tetragonal Am1 Cu1 O6 Ra2 (I4/mmm); r²SCAN; shortest Cu–O distance: 1.95 Å; shortest Am–O distance: 1.97 Å; shortest Ra–O distance: 2.91 Å